Formula; Symmetry; Method; Result; experiment
K₂HfF₆; C2/c; r2SCAN+rVV10; "density ρ 4.92 g/cc; signed distance to the hull of all other phases (positive above) -23 meV/atom; E_coh 5.30 eV/atom"; density = 4.76 g/cm³
Pb₇BeTi₈O₂₄; Pm; B3LYP; "density ρ 6.42 g/cc; signed distance to the hull of all other phases (positive above) 35 meV/atom"; -
Mg3ZnSe4; P-43m; r2SCAN+rVV10; "density ρ 3.76 g/cc; signed distance to the hull of all other phases (positive above) 27 meV/atom; E_coh 3.52 eV/atom"; -
Ca3MoO6; R-3; r2SCAN meta-GGA; "density ρ 3.76 g/cc; signed distance to the hull of all other phases (positive above) -4 meV/atom; E_coh 5.83 eV/atom"; -